Calculated properties

At the AM05 level, the (110) surface of MnCoPdNi (space group Pmm2) (4.3 Å film) shows a surface energy of 2.16 J/m².
At the GGA-PBEsol level, monoclinic KVSe2 (space group C2/c, no. 15) shows a formation energy of -0.87 eV per atom.